First-principles data

| Formula | Space group | System | Theory | Remark | Result |
|---|---|---|---|---|---|
| wurtzite AlN | P63mc | interstitial H next to interstitial N, charge 0, atom: N with 4 Al at 1.84 to 1.89 Å, 2.5 Å from the defect | PBEsol ΔSCF on r²SCAN geometries | such values missed their lab check | ΔBE(N 1s) vs. defect-free bulk -0.31 eV |
| 2H-WSe2 | - | nitrogen on the selenium site complexed with interstitial hydrogen (N_Se–H_i), 2H polytype, at the measured lattice, charge 0, atom: N with 1 H at 1.02 Å and 3 W at 2.10 Å, part of the defect | r²SCAN ΔSCF | such values missed their lab check | N 1s BE shift referenced to the nitrogen-on-selenium defect with charge -1 1.87 eV; N 1s initial-state CLS vs. N_Se (q = -1) 1.31 eV; core-hole screening contribution to the N 1s binding-energy shift with respect to substitutional N_Se with charge -1 0.56 eV |
| wurtzite GaN | P63mc, #186 | magnesium on the gallium site complexed with interstitial hydrogen (Mg_Ga–H_i), charge 0, atom: N with 1 H at 1.03 Å, 3 Ga at 2.02 to 2.03 Å and 1 Mg at 2.16 Å, 1.0 Å from the defect | r²SCAN ΔSCF | such values missed their lab check | ΔBE(N 1s) vs. defect-free bulk 1.12 eV; initial-state N 1s binding-energy shift with respect to the pristine crystal 0.72 eV; final-state contribution to the N 1s core-level shift relative to the perfect crystal 0.40 eV |
| α-quartz SiO2(0001) with 9.7 geminal silanols per nm² | - | N atom (in C8H26N4Sn; bonded to H, 2 C and Sn; donating an H bond to O) of reacted Sn(NMe2)4 (turned into C8H26N4Sn (with H2 from the slab, on O)), coverage 0.70 per nm² | PBEsol ΔSCF on r²SCAN+rVV10 geometries | not checked against measurements; other products may be lower | nitrogen 1s binding energy minus that of nitrogen bonded to 2 carbon atoms and one tin atom in gaseous Sn(NMe2)4 1.96 eV |
| adsorbate-free CoSi2(111) cut to expose an intact Si-Co-Si sandwich layer | - | N atom (in C2CoNO3; bonded to O and Co) of reacted Co(CO)3(NO) (split into C2CoNO3 (on Co and Si) and CO (on Co)), surface concentration Γ = 0.91 nm⁻² | RPBE ΔSCF on r²SCAN+rVV10 geometries | not checked against measurements; other products may be lower | ΔBE(N 1s) vs. N bonded to O and Co in Co(CO)3(NO)(g), bare-surface work function added -2.87 eV |
| pristine TiN(100) | - | N atom (in C6H18HfN3; bonded to 2 C and Hf, and to Ti of the surface; one of 2 alike) of the adsorbed product of the step Hf(NMe2)4 → Hf(NMe2)3* + NMe2*, surface concentration Γ = 0.86 nm⁻² | PBEsol ΔSCF on r²SCAN+rVV10 geometries | not checked against measurements; the program warned about the relaxation's electronic state; the product may have lower forms; the hole is probably overscreened in this small cell | BE(N 1s) + Φ(adsorbate-free surface) − BE(N 1s, N bonded to 2 C and Hf in Hf(NMe2)4 gas) -0.85 eV |
| H/Si(100)-(2×1) (1 ML, one H per dimer atom) | - | N atom (in C9H24HfN3; bonded to 2 C and Hf; one of 3 alike) of the adsorbed product of the step Si-H* + Hf(NEtMe)4 → Si-Hf(NEtMe)3* + HNEtMe, surface concentration Γ = 0.85 nm⁻² | HSE06 ΔSCF on r²SCAN+rVV10 geometries | not checked against measurements; the product may have lower forms | N 1s core-level shift relative to N bonded to 2 C and one Hf in gas-phase Hf(NEtMe)4 -0.05 eV |
| pristine RuAl(110) | - | N atom (bonded to H and 2 C, and to Al of the surface) of intact adsorbed pyrrole, surface concentration Γ = 1.00 nm⁻² | RPBE ΔSCF on r²SCAN+rVV10 geometries | not checked against measurements | core-level N 1s binding-energy shift (relative to N bonded to H and 2 C in gaseous pyrrole, after adding the adsorbate-free surface's work function) -1.87 eV |